CdHgSTe (space group Pmm2), +0.8% biaxial strain in the (001) plane / GAM (remark: without LO-TO splitting) / highest-frequency Γ mode without LO–TO splitting: 222 1/cm
NbAu2 (space group P6/mmm) / DFT-PBEsol / lowest optical phonon frequency at Γ (imaginary shown as negative): 58.05 1/cm
Zn3CdAs4P4 (space group P1) / DFT-HSE06 / Zn–neighbour distance averaged over the 4 closest atoms: 2.525 Å
InNaTe2 (space group P-3m1) / BEEF-vdW (remark: doubtful: the pseudopotential, basis or grid may have caused an error) / lowest optical phonon frequency at Γ (imaginary shown as negative): -31.72 1/cm